{"compound": "V5MnSi2", "space_group": "P-4m2", "system": "As substituting for Si, 1 in 8", "method": "r2SCAN meta-GGA", "lattice constant a [Å]": 4.616, "lattice constant c [Å]": 4.630, "mean distance from the doped site to its 12 nearest neighbours [Å]": 2.604, "change in volume per atom [%]": 0.298}
{"compound": "hexagonal AlB2", "space_group": "P6/mmm", "method": "OFR2", "density of states within about 0.4 eV of the Fermi level [states/eV per atom]": 0.126}
{"compound": "hexagonal HfTiSi", "space_group": "P-62m", "system": "(10-10) surface, film 18.0 angstroms in thickness", "method": "r2SCAN meta-GGA", "density of states within about 0.2 eV of the Fermi level [states/eV per atom]": 0.706}
{"compound": "hexagonal VMo2CrN4", "space_group": "P-6m2", "system": "(11-20) surface, film 5.5 angstroms in thickness", "method": "DFT-LDA", "density of states within about 0.2 eV of the Fermi level [states/eV per atom]": 0.692}